Computed values

| formula | symmetry | system | theory | result | expt. |
|---|---|---|---|---|---|
| PoO4Te | P212121, No. 19 | - | r2SCAN+rVV10 | volumetric mass density 7.35 g/cm³; ΔE vs. competing phases 12 meV atom⁻¹; atomization energy per atom 3.86 eV/atom | - |
| CdOsHf2 | P4/nmm, No. 129 | - | r2SCAN | volumetric mass density 14.19 g/cm³; ΔE vs. competing phases 98 meV atom⁻¹; atomization energy per atom 5.81 eV/atom; Fermi-level density of states 0.59 per eV per atom | - |
| Cr4FeZnO8 | F-43m, No. 216 | - | r2SCAN | volumetric mass density 5.24 g/cm³; ΔE vs. competing phases 5 meV atom⁻¹; atomization energy per atom 5.27 eV/atom | - |
| PdSn2 | I4/mcm | - | r2SCAN | volumetric mass density 9.04 g/cm³; ΔE vs. competing phases 71 meV atom⁻¹; atomization energy per atom 3.81 eV/atom; Fermi-level density of states 0.41 per eV per atom | - |
| AlGe7 | P-43m | - | r2SCAN | volumetric mass density 4.79 g/cm³; ΔE vs. competing phases 59 meV atom⁻¹; atomization energy per atom 3.78 eV/atom; Fermi-level density of states 0.30 per eV per atom | - |
| hP12-WB2 | P63/mmc, No. 194 | - | r2SCAN | volumetric mass density 12.45 g/cm³; ΔE vs. competing phases 34 meV atom⁻¹; atomization energy per atom 7.12 eV/atom; Fermi-level density of states 0.25 per eV per atom | WB2 (hexagonal): density 12.75 g/cm³ |
| Ga15AgAs15I | Cm, No. 8 | non-spin-polarized | r2SCANh | volumetric mass density 5.36 g/cm³ | - |
| Mo3Cs8AsO16 | P-1, No. 2 | - | r2SCAN+U | volumetric mass density 4.31 g/cm³; ΔE vs. competing phases 10 meV atom⁻¹ | - |
| Sn3Mo4Ti4CaB12 | P-3m1, No. 164 | - | PBEsol | volumetric mass density 6.40 g/cm³; ΔE vs. competing phases 98 meV atom⁻¹; Fermi-level density of states 0.27 per eV per atom | - |
| Pd9Ge2Si2Te4 | Cm | - | OFR2 | volumetric mass density 7.90 g/cm³; Fermi-level density of states 0.35 per eV per atom | - |
| W2HfBaK2O9 | P3m1, No. 156 | - | r2SCAN | volumetric mass density 7.74 g/cm³; ΔE vs. competing phases 39 meV atom⁻¹; atomization energy per atom 6.19 eV/atom; Fermi-level density of states 0.27 per eV per atom | - |
| Os2FeMn | Cmcm, No. 63 | - | r2SCAN | volumetric mass density 15.61 g/cm³; ΔE vs. competing phases 50 meV atom⁻¹; atomization energy per atom 6.04 eV/atom; Fermi-level density of states 0.57 per eV per atom | - |
| ZnCdGe2As4 | I-4, No. 82 | - | r2SCAN | volumetric mass density 5.41 g/cm³; ΔE vs. competing phases 10 meV atom⁻¹; atomization energy per atom 2.90 eV/atom | - |
| Be3Pt | I4/mmm, No. 139 | - | r2SCAN | volumetric mass density 9.28 g/cm³; ΔE vs. competing phases 65 meV atom⁻¹; atomization energy per atom 4.77 eV/atom; Fermi-level density of states 0.20 per eV per atom | - |
| Mg3BiI3 | I4132, No. 214 | - | r2SCAN+rVV10 | volumetric mass density 5.06 g/cm³; ΔE vs. competing phases 83 meV atom⁻¹; atomization energy per atom 2.58 eV/atom | - |
| Na2N2O5 | C2, No. 5 | - | r2SCAN | volumetric mass density 2.28 g/cm³; ΔE vs. competing phases 39 meV atom⁻¹; atomization energy per atom 3.83 eV/atom | - |